Calculated properties

| Crystal | Space group | Functional | Remark | ΔE relative to P-4m2 [meV/atom] |
|---|---|---|---|---|
| CuPt-ordered GaAlAs$_{2}$ | - | PET-MAD-S 1.6 (machine-learned potential) | - | -1.66 |
| chalcopyrite AgAlSe$_{2}$ | I-42d, #122 | r²SCAN+D3(BJ) | doubtful: it includes the strain energy of another functional's geometry | -36.79 |
| BeZnTe$_{2}$ | Pmc2$_{1}$, #26 | r²SCAN+D4 | doubtful: it includes the strain energy of another functional's geometry | -0.21 |
| HfZrO$_{4}$ | P2$_{1}$/c, #14 | DFT (r2SCAN) | - | 10.39 |